Calculated properties

* Bi5AsSe3Te3 (P3m1, no. 156), +1% isotropic strain within the (0001) plane: GFN1-xTB (tight binding) energy relative to the unstrained cell 1.075 meV/atom, mean in-plane stress, positive in tension 0.626 GPa
* ZrSiS (P4/nmm, no. 129), +0.8% strain applied along the [100] axis: PBE energy relative to the unstrained cell 0.697 meV/atom, uniaxial stress, positive in tension 1.702 GPa
* C, sheet, +1.5% biaxial strain in its plane: PET-MAD-S 1.6 (machine-learned potential) energy relative to the unstrained cell 11.92 meV/atom, mean in-plane stress, positive in tension 4.793 N/m
* Ga5PAs4 (R3m, no. 160), under biaxial strain of +1.5% in the (0001) plane, other dimensions fixed: PBEsol energy relative to the unstrained cell 5.119 meV/atom, mean in-plane stress, positive in tension 2.547 GPa